Task: estimate the ωB97M-V/SMD//B3LYP-D4 result for the cleavage of the Si–O bond by aqueous HF$_{2}$⁻ in the Si(OH)$_{3}$-OSiH$_{3}$ cluster model of SiO$_{2}$ (2 added explicit waters, c(etchant) = 1 mol/L, along the associative path) (remark: this method missed its lab check).
Answer: Gibbs energy change ΔG for forming the prereaction complex from the separated reactants at 25 °C 1.4 kJ/mol, activation free energy from the separated reactants to the first transition state (Si–F bond formation) at 25 °C 38.8 kJ/mol, Gibbs free energy at 25 °C of adduct intermediate Int1 referenced to the infinitely separated reactants 25.7 kJ/mol, G(TS2) − G(separated reactants) for H transfer at 25 °C 34.2 kJ/mol, ΔG(IM2) relative to isolated reactants (adduct, T = 25 °C) 33.2 kJ/mol and ΔG(separated reactants → Si-O cleavage TS3) at 25 °C 40.6 kJ/mol

Task: estimate the PBE0-D3(BJ)/SMD//B3LYP-D4 result for the aqueous cleavage of the Sn-O bond of Sn(CH3)(OH)2-OSn(OH)2CH3 (a cluster model of a tin-oxo resist) by H2O2 (keeping its O-O bond) (microsolvated by 3 extra waters, 1 mol/L etchant, metal binds the entering ligand first) (remark: this method missed its lab check; includes the metal's uptake of water; the metal may hold too few waters; forms with a further bridge, which can be much lower, were left out).
Answer: Gibbs energy change ΔG for forming the prereaction complex from the separated reactants at 25 °C -1.7 kJ/mol, relative Gibbs free energy of TS1 (Sn-O bond forming and 2 H transfers, 25 °C, separated reactants set to zero) 4.3 kJ/mol, ΔG(INT1) at 25 °C relative to separated reactants (scissile bond intact, incoming non-water ligand coordinated to the metal) -4.3 kJ/mol, G(TS2, 2 H transfers) − G(separated reactants) at 25 °C 16.1 kJ/mol, G(INT2) − G(separated reactants) at 25 °C (bond intact, new non-aqua ligand on the metal) 2.2 kJ/mol and ΔG(separated reactants → Sn-O cleavage TS3) at 25 °C 17.3 kJ/mol

Q: What does r²SCAN-D4/SMD//B3LYP-D4 give for Si-O cleavage by OH⁻(aq) in a borosilicate glass model (cluster: SiF$_{3}$-OB(OH)$_{3}$⁻) (3 added explicit waters, c(etchant) = 1 mol/L, along the associative path) (remark: this method missed its lab check; continuum solvation is poor at so high a charge)?
A: The Gibbs energy change ΔG for forming the prereaction complex from the separated reactants at 25 °C is 26.8 kJ/mol, the ΔG$_{TS1}$ referenced to the separate reactants (Si–O bond making and H transfer, T = 25 °C) is 39.4 kJ/mol, the Gibbs free energy at 25 °C of adduct intermediate Int1 referenced to the infinitely separated reactants is -42.7 kJ/mol, the Gibbs free energy of TS2 (Si–O bond formation) relative to the separated reactants at 25 °C is 3.3 kJ/mol, the ΔG(IM2) relative to isolated reactants (adduct, T = 25 °C) is -5.5 kJ/mol and the ΔG(TS3, 2 H transfers) vs. separated reactants at 25 °C is 10.3 kJ/mol.

Q: What does PBE0-D3(BJ)/SMD//B3LYP-D4 give for the aqueous oxidation of the Si-H bond of Si(GeH3)2F-H (a cluster model of SiGe) by peracetic acid (3 further explicit waters, etchant at 1 mol/L, multistep oxidation) (remark: this method missed its lab check)?
A: The Gibbs energy change ΔG for forming the prereaction complex from the separated reactants at 25 °C is 25.8 kJ/mol, the relative Gibbs free energy of TS1 (Si-O bond forming and 2 H transfers, 25 °C, separated reactants set to zero) is 43.6 kJ/mol, the free energy of the adduct intermediate relative to the isolated reactants at 25 °C is 39.7 kJ/mol, the ΔG(TS2) vs. separated reactants (O–H formation, Si–H and O–O scission, H transfer, 25 °C) is 76.7 kJ/mol and the product-complex free energy at 25 °C, referenced to the free reactants is -416.6 kJ/mol.

Task: estimate the r²SCAN-D4/SMD//B3LYP-D4 result for the hydrolysis of the Si–H bond of the silicon cluster model SiH(SiH$_{3}$)$_{2}$-H in water (1 further explicit water, in pure water, direct path with no adduct) (remark: this method missed its lab check).
Answer: Gibbs energy change ΔG for forming the prereaction complex from the separated reactants at 25 °C 19.4 kJ/mol, ΔG$_{TS}$ relative to the free reactants at 25 °C (Si–O formed, Si–H broken, 2 H transferred) 143.3 kJ/mol and product-complex free energy at 25 °C, referenced to the free reactants -28.0 kJ/mol

Task: estimate the PBE0-D3(BJ)/SMD//B3LYP-D4 result for aqueous-phase scission of the silicon–carbon bond in Si(NH$_{2}$)$_{3}$-CH$_{2}$SiH$_{3}$ (a molecular model for SiCN) by HF (3 added explicit waters, c(etchant) = 1 mol/L, along the associative path) (remark: this method missed its lab check).
Answer: Gibbs energy change ΔG for forming the prereaction complex from the separated reactants at 25 °C -10.7 kJ/mol, activation free energy from the separated reactants to the first transition state (Si–F bond formation) at 25 °C 12.0 kJ/mol, Gibbs free energy at 25 °C of adduct intermediate Int1 referenced to the infinitely separated reactants -43.1 kJ/mol, Gibbs free energy of TS2 (Si–O bond formation with H transfer) relative to the separated reactants at 25 °C 39.4 kJ/mol, ΔG(IM2) relative to isolated reactants (adduct, T = 25 °C) -36.8 kJ/mol and Gibbs energy of the third transition state relative to the separated reactants (Si-C breaks and H transfer, 25 °C) 72.0 kJ/mol

Task: estimate the LC-ωPBE-D3(BJ)/SMD//B3LYP-D4 result for the aqueous cleavage of the Si-H bond of Si(OSiH3)3-H (a cluster model of silicon's native oxide) by water (helped by NH3) (3 further explicit waters, etchant at 1 mol/L, associative path) (remark: this method missed its lab check).
Answer: Gibbs energy change ΔG for forming the prereaction complex from the separated reactants at 25 °C 37.7 kJ/mol, ΔG$_{TS1}$ referenced to the separate reactants (Si–O bond making and H transfer, T = 25 °C) 54.0 kJ/mol, free energy of the adduct intermediate relative to the isolated reactants at 25 °C 38.0 kJ/mol, ΔG(TS2, Si–H cleavage + H transfer) vs. separated reactants at 25 °C 82.2 kJ/mol and product-complex free energy at 25 °C, referenced to the free reactants -60.1 kJ/mol

Task: estimate the LC-ωPBE-D3(BJ)/SMD//B3LYP-D4 result for the aqueous cleavage of the Si-N bond of SiF3-NHSiH3 (a cluster model of silicon nitride) by HF2⁻ (no further explicit waters, etchant at 1 mol/L, associative path) (remark: this method missed its lab check; with so few waters the separated reactants lie too high, so the etchant seems too reactive).
Answer: Gibbs energy change ΔG for forming the prereaction complex from the separated reactants at 25 °C 14.5 kJ/mol, activation free energy from the separated reactants to the first transition state (Si–F bond formation) at 25 °C 20.0 kJ/mol, Gibbs free energy at 25 °C of adduct intermediate Int1 referenced to the infinitely separated reactants -25.9 kJ/mol, Gibbs free energy of TS2 (Si–F bond formation with H transfer) relative to the separated reactants at 25 °C 9.7 kJ/mol, ΔG(IM2) relative to isolated reactants (adduct, T = 25 °C) -94.9 kJ/mol and product-complex free energy at 25 °C, referenced to the free reactants -66.0 kJ/mol